| crystal | symmetry | functional | remark | result | lab value |
|---|---|---|---|---|---|
| InIrSe3 | C2/m | r2SCAN shifted to the HSE06 gap | - | long-wavelength refractive index 3.40; ε_∞ 11.5; refractive index at a wavelength of 589 nm 4.44; long-wavelength birefringence 0.267; birefringence at 589 nm 0.686; threshold energy for direct absorption of 1 per micrometer 1.66 eV | - |
| Pd6PtAu5 | No. 71 | r2SCAN meta-GGA | - | average interband ε₂ between 800 and 2500 nm 42 | - |
| Tl2HgGeTe4 | No. 121 | r2SCAN+rVV10 shifted to the HSE06 gap | - | long-wavelength refractive index 3.70; ε_∞ 13.7; refractive index at a wavelength of 589 nm 4.01; long-wavelength birefringence 0.171; birefringence at 589 nm 0.863; threshold energy for direct absorption of 1 per micrometer 0.88 eV | - |
| Ca2CuAu7 | No. 115 | r2SCAN meta-GGA | - | imaginary part of the interband dielectric function at 0.5 eV 73; imaginary part of the interband dielectric function at 0.75 eV 34; imaginary part of the interband dielectric function at 1 eV 23; imaginary part of the interband dielectric function at 1.25 eV 19; imaginary part of the interband dielectric function at 1.5 eV 14; imaginary part of the interband dielectric function at 2 eV 11 | - |
| MgMnB4 | No. 65 | r2SCAN meta-GGA | - | max. atomic-sphere spin moment m_s 1.71 Bohr magnetons | - |
| Au7Al2Sn2 | P-1 | r2SCAN meta-GGA | - | principal EFG component V_zz at the Al site 1.90 ×10²¹ V/m²; electric field gradient asymmetry η at the aluminum nucleus 0.31; unsigned quadrupole coupling constant (QCC) of Al 6.75 MHz; highest Al NQR frequency 1.99 MHz; principal EFG component V_zz at the Sn site 6.17 ×10²¹ V/m²; electric field gradient asymmetry η at the tin nucleus 0.86 | - |
| Li3Mg5PbSb3 | No. 160 | r2SCAN+rVV10 | - | conduction-band density-of-states effective mass 0.65 m₀; effective density of states for electrons at T = 300 K 1.3e+19 cm^-3; spacing of the two lowest CBs 0.41 eV; effective mass (holes) 0.47 m₀; hole density-of-states effective mass 1.2 m₀; valence band effective density of states N_v at 300 K 3.4e+19 cm^-3 | - |
| Cs2HfI6 | Fm-3m | r2SCAN+rVV10 | - | B_0 14 GPa | - |
| ZnGeTeO6 | No. 149 | r2SCAN meta-GGA | - | ratio of bulk modulus to shear modulus 2.30; v_l 6.26 km/s; v_t 3.28 km/s; average sound speed v_avg 3.67 km/s; T_Debye 495 K; amorphous limit of the lattice thermal conductivity 1.5 W/(m·K) | - |
| Zr3NiRh2 | No. 65 | r2SCAN meta-GGA | metallic, and in good metals electrons carry most of the heat | ratio of bulk modulus to shear modulus 6.16; v_l 4.82 km/s; v_t 1.76 km/s; average sound speed v_avg 2.00 km/s; T_Debye 230 K; amorphous limit of the lattice thermal conductivity 0.70 W/(m·K) | - |
| Ta3Te4Se2 | No. 12 | r2SCAN+rVV10 | - | tantalum 5d density of states at the Fermi energy per eV per tantalum atom 0.62; tellurium 5s density of states at the Fermi energy per eV per tellurium atom 0.009; tellurium 5p density of states at the Fermi energy per eV per tellurium atom 0.22; selenium 4p density of states at the Fermi energy per eV per selenium atom 0.12 | - |
| Y2CrNiSi2C | No. 8 | r2SCAN meta-GGA | - | DOS at E_F 0.44 per eV per atom | - |
| Rb2Nb(IO3)6 | No. 148 | HSE06 hybrid DFT | - | maximum absolute site-projected moment within Nb spheres 0.45 Bohr magnetons | - |
| Ba4SnSbO | Cmcm | r2SCAN+rVV10 | - | occupation n_5p per Ba atom 5.9; mean energy of the filled barium 5p states measured from the Fermi level -13.50 eV; occupation n_5s per Sn atom 1.7; mean energy of the filled tin 5s states measured from the Fermi level -6.19 eV; occupation n_5p per Sn atom 3.9; mean energy of the filled tin 5p states measured from the Fermi level -0.61 eV | - |
| C12H12CdN4O5S | No. 2 | r2SCAN+rVV10 | - | B_0 16 GPa | - |
| LiBa3RhO6 | C2/c | r2SCAN meta-GGA | - | nearest-neighbour Rh–O distance 1.93 Å; nearest-neighbour Li–O distance 2.18 Å; nearest-neighbour Ba–O distance 2.62 Å | - |
| Dy3FeGaSe7 | No. 173 | r2SCAN meta-GGA | 4f levels left out; 4f moments left out | rate of change of the band gap with pressure -20.9 meV/GPa; computed band gap volume deformation potential 1.19 eV; computed V(∂E_g^dir/∂V) 0.47 eV; logarithmic volume derivative of the magnetic moment 0.14; K 56.9 GPa | - |
| Sr2Mg3Ag | R-3m | r2SCAN meta-GGA | - | DOS at E_F 0.68 per eV per atom | - |
| BeSe | P42/mnm | r2SCAN meta-GGA | - | B_0 73 GPa | BeSe (zincblende, F-43m): bulk modulus 92 GPa |
| Li6Ge2O7 | No. 14 | r2SCAN meta-GGA | - | average Bader volume per Li atom 3.0 Å³; average Bader volume per Ge atom 8.0 Å³; average Bader volume per O atom 16.6 Å³ | - |
| Rh2GaSi | P4/mmm | r2SCAN meta-GGA | - | occupation n_4d per Rh atom 8.4; mean energy of the filled rhodium 4d states measured from the Fermi level -3.52 eV; occupation n_4s per Ga atom 1.0; mean energy of the filled gallium 4s states measured from the Fermi level -7.75 eV; occupation n_4p per Ga atom 2.1; mean energy of the filled gallium 4p states measured from the Fermi level -4.71 eV | - |
| AuZnIn2 | No. 38 | r2SCAN meta-GGA | - | average Bader volume per Au atom 24.3 Å³; average Bader volume per Zn atom 16.4 Å³; average Bader volume per In atom 21.2 Å³ | - |
| Cs4NaAg3F12 | I4/mmm | r2SCAN meta-GGA | - | hull distance 0.0 meV/atom; E_coh 3.38 eV per atom; calculated density 5.25 g/cm^3 | - |
| ZnPt3O6 | No. 65 | r2SCAN meta-GGA | - | shear modulus 68.4 GPa; modulus of elasticity 186 GPa; Poisson's ratio ν 0.36; calculated density 11.1 g/cm^3; K 221 GPa; A_U 3.2 | - |
| C8H7BrClNO | No. 14 | r2SCAN+rVV10 shifted to the HSE06 gap | - | threshold energy for direct absorption of 1 per micrometer 4.49 eV; computed absorption threshold measured from the band-gap energy 0.09 eV; threshold energy for direct absorption of 10 per micrometer 4.56 eV; α at 589 nm (direct transitions only) 0.00 per μm; ideal solar cell efficiency for a 0.5 μm thick absorber with direct absorption only 0.0 % | - |
| La4GaAsSe2 | No. 10 | r2SCAN+rVV10 | - | nearest-neighbour La–As distance 3.04 Å; nearest-neighbour La–Ga distance 3.06 Å; nearest-neighbour La–Se distance 3.09 Å | - |
| Pd5Au2Ga | No. 139 | r2SCAN meta-GGA | - | V/N 15.4 Å³ per atom | - |
| RbNaTe | P4/nmm | HSE06 hybrid DFT | - | computed energy gap 2.82 eV | - |
| Fr2CdSn | No. 63 | r2SCAN meta-GGA | - | average Bader volume per Fr atom 50.3 Å³; average Bader volume per Cd atom 40.2 Å³; average Bader volume per Sn atom 54.7 Å³ | - |
| D022 hafnium trialuminide | - | r2SCAN meta-GGA | - | principal EFG component V_zz at the Hf site -11.5 ×10²¹ V/m²; electric field gradient asymmetry η at the hafnium nucleus 0.00; unsigned quadrupole coupling constant (QCC) of Hf 938 MHz; highest Hf NQR frequency 201 MHz | - |
| RbBBr4 | No. 31 | r2SCAN+rVV10 | - | electron effective mass m* 1.30 m₀ | - |
| ZnTi2Se4 | No. 227 | r2SCAN meta-GGA | - | 450 nm reflectance 33 %; 550 nm reflectance 32 %; 633 nm reflectance 29 %; 650 nm reflectance 28 % | - |